Simulation summary

| crystal | space group | case | lab value | functional | calculated direct gap E_g,dir [eV] |
|---|---|---|---|---|---|
| wurtzite MgTe | P6₃mc | - | band gap = 3.49 eV (β, wurtzite, direct) | HSE06 hybrid DFT | 3.135 |
| Sn3SiO8 | Immm | - | - | GW (G₀W₀@PBE) | 3.254 |
| sinoite (Si₂N₂O) | - | -1% biaxial strain in the (001) plane | - | PW91 | 5.180 |
| trigonal CdZnS₂ | P3m1 | +2% biaxial strain in the (0001) plane | - | GGA-PBEsol | 1.328 |